Formula  Space group  Theory  Result  experimental value
AlFe$_8$Zr$_3$  R3m  r²SCAN  density 7.23 g cm⁻³; energy above the convex hull of competing phases 13 meV/atom; cohesion energy 5.03 eV per atom; DOS(E$_F$) 0.47 per eV per atom  -
Pb5Bi4  C2/m  r²SCAN+rVV10  density 11.08 g cm⁻³; energy above the convex hull of competing phases 61 meV/atom; cohesion energy 2.79 eV per atom; DOS(E$_F$) 0.51 per eV per atom  -
CoPr₅Sb₂  Pnma  r²SCAN+rVV10  density 7.08 g cm⁻³; energy above the convex hull of competing phases -4 meV/atom; DOS(E$_F$) 0.54 per eV per atom  -
Cu$_2$Sr$_4$O$_7$  P2$_1$/c  r²SCAN  density 5.45 g cm⁻³; energy above the convex hull of competing phases -33 meV/atom; cohesion energy 4.88 eV per atom  -
GdCrTeO6  P-31c  r²SCAN  density 6.36 g cm⁻³; energy above the convex hull of competing phases -16 meV/atom; cohesion energy 5.30 eV per atom  -
W$_8$RuAl$_{15}$O$_{48}$  P312  HSE06  density 6.79 g cm⁻³; energy above the convex hull of competing phases 76 meV/atom  -
Sc2Mo3Si4  Pnma  r²SCAN  density 5.82 g cm⁻³; energy above the convex hull of competing phases -74 meV/atom; cohesion energy 5.59 eV per atom; DOS(E$_F$) 0.26 per eV per atom  -
Yb$_5$Si$_3$  I4/mcm  r²SCAN  density 8.10 g cm⁻³; energy above the convex hull of competing phases -28 meV/atom; cohesion energy 3.68 eV per atom; DOS(E$_F$) 1.51 per eV per atom  Yb5Si3 (P63/mcm): density 8.682 g/cm³ (X-ray)
RhZrAs  F$\bar{4}$3m  r²SCAN  density 7.98 g cm⁻³; energy above the convex hull of competing phases 9 meV/atom; cohesion energy 5.82 eV per atom  -
Au$_4$Mg$_4$Ca$_3$  Immm  r²SCAN  density 6.63 g cm⁻³; energy above the convex hull of competing phases 11 meV/atom; cohesion energy 3.09 eV per atom; DOS(E$_F$) 0.43 per eV per atom  -
Sc6TeO12  R-3  r²SCAN  density 4.53 g cm⁻³; energy above the convex hull of competing phases -23 meV/atom; cohesion energy 6.52 eV per atom  -
Ni$_2$Tc  Immm  r²SCAN  density 10.25 g cm⁻³; energy above the convex hull of competing phases 70 meV/atom; cohesion energy 5.17 eV per atom; DOS(E$_F$) 0.71 per eV per atom  -
CuRu$_{63}$  Fmm2  r²SCAN  density 12.38 g cm⁻³; energy above the convex hull of competing phases 16 meV/atom; cohesion energy 6.24 eV per atom; DOS(E$_F$) 0.79 per eV per atom  -
Zn$_5$Cu$_2$Ni  I4/mmm  r²SCAN+rVV10  density 8.62 g cm⁻³; energy above the convex hull of competing phases 27 meV/atom; cohesion energy 2.84 eV per atom; DOS(E$_F$) 0.30 per eV per atom  -
RhLaTeO$_6$  P$\bar{3}$1c  r²SCAN  density 6.26 g cm⁻³; energy above the convex hull of competing phases -45 meV/atom; cohesion energy 5.10 eV per atom  -
1T-TaTe$_2$  P$\bar{3}$m1  r²SCAN+rVV10  density 8.79 g cm⁻³; energy above the convex hull of competing phases 39 meV/atom; cohesion energy 4.78 eV per atom; DOS(E$_F$) 0.59 per eV per atom  TaTe2 (monoclinic, C2/m): density 9.4 g/cm³ (298 K)